{"formula": "O-covered Mo(110) (0.50 ML, threefold sites, 2×1)", "case": "surface O atom (bonded to 3 Mo, and to Mg of the adsorbate; 0.1 Å above the adsorbate-free surface's top heavy atom; one of 2 alike) beside intact adsorbed MgCp2, adsorption density 0.89 nm⁻²", "xc": "r2SCAN+rVV10", "remark": "partly dissociated, with a bond stretched by over 18%", "shortest bond length O-Mo [Å]": 2.07, "longest bond length O-Mo [Å]": 2.14, "bond length O-Mg (to the adsorbate) [Å]": 2.08}